First-principles data

At the optB88-vdW//r2SCAN+rVV10 level, an inhibitor layer of butylphosphonic acid (bound by BuPO3H2 + OH* → PC4H10O3* + H2O) on OH-terminated amorphous HfO2 (6.7 OH nm⁻²) (supercell area of 1.19 nm²) (remark: r2SCAN+rVV10 missed its lab check on layers' densities and losses; one patch of a glass that a learned potential made; sensitive to the site; some protons have moved) shows a saturated surface coverage, with filling stopped when sites run out or the energy gain per further molecule is more than 1.2 eV below that of the first of 4.2 molecules per nm².

At the rev-vdW-DF2//r2SCAN+rVV10 level, an inhibitor layer of HCOOH (bound by HCOOH → CHO2* + ½ H2) on clean (111) surface of copper (supercell area of 1.48 nm²) (remark: r2SCAN+rVV10 missed its lab check on layers' densities and losses) shows a saturated surface coverage, with filling stopped when sites run out or the energy gain per further molecule is more than 0.5 eV below that of the first of 6.7 molecules per nm².

According to RPBE//r2SCAN+rVV10, an inhibitor layer of butanethiol (bound by BuSH + OH* → C4H9S* + H2O) on amorphous RuO2 film on Ru(0001) bearing 3.8 OH/nm² (model of the native oxide on Ru) (supercell area of 1.57 nm²) (remark: r2SCAN+rVV10 missed its lab check on layers' densities and losses; its electronic state is in doubt; one patch of a glass that a learned potential made; sensitive to the site) has a saturated surface coverage, with filling stopped when sites run out or the energy gain per further molecule is more than 1.0 eV below that of the first of 3.8 molecules per nm².

According to RPBE//r2SCAN+rVV10, an inhibitor layer of benzoic acid (bound by PhCOOH → C7H5O2* + ½ H2) on bare Ru(0001) (1.57 nm² cell) (remark: r2SCAN+rVV10 missed its lab check on layers' densities and losses) has a saturated surface coverage, with filling stopped when sites run out or the energy gain per further molecule is more than 2.0 eV below that of the first of 2.5 molecules per nm².

According to ωB97M-V//r2SCAN+rVV10, an inhibitor layer of 2,2,6,6-tetramethyl-3,5-heptanedione (enol) (bound by Hthd + NH2* → C11H19O2* + NH3) on amorphous Si3N4 with 4.3 NH2 and 4.3 NH per nm² (1.16 nm² cell) (remark: r2SCAN+rVV10 missed its lab check on layers' densities and losses; one patch of a glass that a learned potential made; the slab has a lower form; this layer may not form) has a saturated surface coverage, with filling stopped when sites run out or the energy gain per further molecule is more than 0.6 eV below that of the first of 1.7 molecules per nm².

At the optB88-vdW//r2SCAN+rVV10 level, an inhibitor layer of (dimethylamino)trimethylsilane (bound by SiMe3(NMe2) + H* → SiC3H9* + C2H7N) on Si0.5Ge0.5(100)-(2×1) slab with one H adsorbed on each atom of the surface dimers (supercell area of 1.22 nm²) (remark: r2SCAN+rVV10 missed its lab check on layers' densities and losses; this layer may not form) shows a saturated surface coverage, with filling stopped when sites run out or the energy gain per further molecule is more than 0.5 eV below that of the first of 2.4 molecules per nm².

At the HSE06-D3(BJ)//r2SCAN+rVV10 level, an inhibitor layer of acetylacetone (enol) (bound by Hacac → C5H7O2* + H*, opening a bond of the surface) on OH-terminated amorphous SiO2 (4.1 OH nm⁻²) (supercell area of 1.45 nm²) (remark: r2SCAN+rVV10 missed its lab check on layers' densities and losses; one more molecule would fit; one patch of a glass that a learned potential made; the slab has a lower form; this layer may not form) shows a saturated surface coverage, with filling stopped when sites run out or the energy gain per further molecule is more than 0.7 eV below that of the first of 0.7 molecules per nm².

At the optB88-vdW//r2SCAN+rVV10 level, an inhibitor layer of butanethiol (bound by BuSH → C4H9S* + H*) on bare NiSi(010), in the setting Pnma, whose b is the shortest axis (1.13 nm² cell) (remark: r2SCAN+rVV10 missed its lab check on layers' densities and losses; the slab has a lower form) shows a saturated surface coverage, with filling stopped when sites run out or the energy gain per further molecule is more than 1.6 eV below that of the first of 4.4 molecules per nm².

According to RPBE//r2SCAN+rVV10, an inhibitor layer of pinacolborane (bound by HBpin → BC6H12O2* + ½ H2) on clean (110) surface of molybdenum (supercell area of 1.54 nm²) (remark: r2SCAN+rVV10 missed its lab check on layers' densities and losses; this form may be reached only by further steps) has a saturated surface coverage, with filling stopped when sites run out or the energy gain per further molecule is more than 1.8 eV below that of the first of 2.6 molecules per nm².

At the rev-vdW-DF2//r2SCAN+rVV10 level, an inhibitor layer of (3-aminopropyl)triethoxysilane (bound by APTES → SiC7H18NO2* + C2H5O*) on clean (110) surface of tungsten (supercell area of 1.48 nm²) (remark: r2SCAN+rVV10 missed its lab check on layers' densities and losses) shows a saturated surface coverage, with filling stopped when sites run out or the energy gain per further molecule is more than 2.2 eV below that of the first of 1.3 molecules per nm².

According to ωB97M-V//r2SCAN+rVV10, an inhibitor layer of acetic acid (bound by AcOH + OH* → C2H3O2* + H2O) on OH-terminated amorphous Al2O3 (7.2 OH nm⁻²) (supercell area of 1.11 nm²) (remark: r2SCAN+rVV10 missed its lab check on layers' densities and losses; one patch of a glass that a learned potential made; the full layer is unfavourable at 200 °C and 100 Pa; the slab has a lower form) has a saturated surface coverage, with filling stopped when sites run out or the energy gain per further molecule is more than 1.1 eV below that of the first of 6.3 molecules per nm².

At the HSE06-D3(BJ)//r2SCAN+rVV10 level, an inhibitor layer of (dimethylamino)trimethylsilane (bound by SiMe3(NMe2) + H* → SiC3H9* + C2H7N) on OH-terminated amorphous InGaZnO4 (6.9 OH nm⁻²) (supercell area of 1.16 nm²) (remark: r2SCAN+rVV10 missed its lab check on layers' densities and losses; one patch of a glass that a learned potential made; the slab has a lower form) shows a saturated surface coverage, with filling stopped when sites run out or the energy gain per further molecule is more than 0.5 eV below that of the first of 2.6 molecules per nm².

At the rev-vdW-DF2//r2SCAN+rVV10 level, an inhibitor layer of (dimethylamino)trimethylsilane (bound by SiMe3(NMe2) + H* → SiC3H9* + C2H7N) on hydroxylated (-111) surface of monoclinic ZrO2, with 4.5 bridging OH groups per nm² (supercell area of 1.33 nm²) (remark: r2SCAN+rVV10 missed its lab check on layers' densities and losses) shows a saturated surface coverage, with filling stopped when sites run out or the energy gain per further molecule is more than 0.5 eV below that of the first of 3.0 molecules per nm².

According to r2SCAN+rVV10, an inhibitor layer of pyridine (bound by pyridine → pyridine*) on wurtzite CoO(0001) with 5.7 bridging OH per nm² (a model of cobalt's native oxide) (1.40 nm² cell) (remark: this method missed its lab check on layers' densities and losses; this layer may not form) has a saturated surface coverage, with filling stopped when sites run out or the energy gain per further molecule is more than 0.5 eV below that of the first of 2.8 molecules per nm².

At the optB88-vdW//r2SCAN+rVV10 level, an inhibitor layer of (dimethylamino)trimethylsilane (bound by SiMe3(NMe2) → SiC3H9* + C2H6N*) on bare C54-TiSi2(001) (1.57 nm² cell) (remark: r2SCAN+rVV10 missed its lab check on layers' densities and losses; its electronic state is in doubt; the slab has a lower form) shows a saturated surface coverage, with filling stopped when sites run out or the energy gain per further molecule is more than 0.5 eV below that of the first of 1.3 molecules per nm².

At the rev-vdW-DF2//r2SCAN+rVV10 level, an inhibitor layer of 3-hexyne (bound by hexyne + H* → C6H11*) on OH-terminated amorphous Ta2O5 (4.7 OH nm⁻²) (supercell area of 1.27 nm²) (remark: r2SCAN+rVV10 missed its lab check on layers' densities and losses; one patch of a glass that a learned potential made; the slab has a lower form; this layer may not form) shows a saturated surface coverage, with filling stopped when sites run out or the energy gain per further molecule is more than 0.6 eV below that of the first of 3.1 molecules per nm².

According to rev-vdW-DF2//r2SCAN+rVV10, an inhibitor layer of butanal (bound by butanal + H* → C4H9O*) on 2×1-reconstructed Si(100) with both atoms of each dimer terminated by one H apiece (supercell area of 1.18 nm²) (remark: r2SCAN+rVV10 missed its lab check on layers' densities and losses; this layer may not form) has a saturated surface coverage, with filling stopped when sites run out or the energy gain per further molecule is more than 0.5 eV below that of the first of 5.9 molecules per nm².

At the RPBE//r2SCAN+rVV10 level, an inhibitor layer of trichloro(propyl)silane (bound by Si(nPr)Cl3 → SiC3H7Cl2* + Cl*) on bare TiN(100) (1.78 nm² cell) (remark: r2SCAN+rVV10 missed its lab check on layers' densities and losses; its electronic state is in doubt) shows a saturated surface coverage, with filling stopped when sites run out or the energy gain per further molecule is more than 0.6 eV below that of the first of 1.7 molecules per nm².

According to rev-vdW-DF2//r2SCAN+rVV10, an inhibitor layer of butanethiol (bound by BuSH + NH2* → C4H9S* + NH3) on amorphous Si2N2O (1.7 NH2/nm², 3.4 OH/nm², 3.4 NH/nm²) (supercell area of 1.18 nm²) (remark: r2SCAN+rVV10 missed its lab check on layers' densities and losses; another form might fill its gaps; one patch of a glass that a learned potential made; the slab has a lower form; this layer may not form) has a saturated surface coverage, with filling stopped when sites run out or the energy gain per further molecule is more than 0.6 eV below that of the first of 1.7 molecules per nm².

At the HSE06-D3(BJ)//r2SCAN+rVV10 level, an inhibitor layer of butylphosphonic acid (bound by BuPO3H2 + OH* → PC4H10O3* + H2O) on W native oxide, modeled as a-WO3 with 4.1 OH/nm² (supercell area of 1.46 nm²) (remark: r2SCAN+rVV10 missed its lab check on layers' densities and losses; one more molecule would fit; one patch of a glass that a learned potential made) shows a saturated surface coverage, with filling stopped when sites run out or the energy gain per further molecule is more than 0.6 eV below that of the first of 2.0 molecules per nm².

At the rev-vdW-DF2//r2SCAN+rVV10 level, an inhibitor layer of pyridine (bound by pyridine + H* → C5H6N*) on OH-terminated amorphous TiO2 (4.1 OH nm⁻²) (supercell area of 1.46 nm²) (remark: r2SCAN+rVV10 missed its lab check on layers' densities and losses; one more molecule would fit; one patch of a glass that a learned potential made) shows a saturated surface coverage, with filling stopped when sites run out or the energy gain per further molecule is more than 0.5 eV below that of the first of 1.4 molecules per nm².